| crystal | method | remark | electron barrier [eV] | hole barrier [eV] |
|---|---|---|---|---|
| hexagonal Ru(10-10)/cubic SrZrO₃(100) interface | r²SCAN+rVV10 with HSE06 band edges | this method failed a lab check: a barrier's change between two metals on one substrate | 2.14 | 2.71 |
| P-3m1 PtSe2(0001) on P-3m1 MgBr2(0001), fit 2 | r²SCAN+rVV10 with HSE06 band edges | this method failed a lab check: a barrier's change between two metals on one substrate | 2.43 | 3.03 |
| P4/mmm BaNb4O6(100) on P21/m TiS3(001) | r²SCAN+rVV10 with HSE06 band edges | this method failed a lab check: a barrier's change between two metals on one substrate | 0.136 | 0.950 |
| Pbam Ru5Si3(110) on P-3m1 CaI2(0001) | r²SCAN+rVV10 with HSE06 band edges | this method failed a lab check: a barrier's change between two metals on one substrate | 1.70 | 2.57 |
| cubic TiC(100)/orthorhombic Mg₂SiO₄(100) interface | r²SCAN+rVV10 with HSE06 band edges | this method failed a lab check: a barrier's change between two metals on one substrate | 3.60 | 3.18 |
| hexagonal LaCu₂(10-11)/cubic SrTiO₃(100) interface | r²SCAN+rVV10 with HSE06 band edges | this method failed a lab check: a barrier's change between two metals on one substrate | 0.126 | 3.21 |
| fcc Pt(111)/tetragonal TeO₂(101) interface | r²SCAN+rVV10 with HSE06 band edges | this method failed a lab check: a barrier's change between two metals on one substrate | 1.99 | 2.14 |
| Sc₃Si₅ on top of GaP(110) | r²SCAN with HSE06 band edges | this method failed a lab check: a barrier's change between two contacts on one III–V crystal; this method failed a lab check: a barrier's change between two nitrides or other such compounds on Si or Ge | 0.985 | 1.25 |